Pb2SnS2Se (P-3m1, no. 164) by DFT-PBEsol → lowest optical phonon at the zone centre (negative if imaginary) 39.18 cm⁻¹
GaPbIO6 (P312, no. 149) by MACE-MPA-0 (machine-learned potential) → lowest optical phonon at the zone centre (negative if imaginary) 75.83 cm⁻¹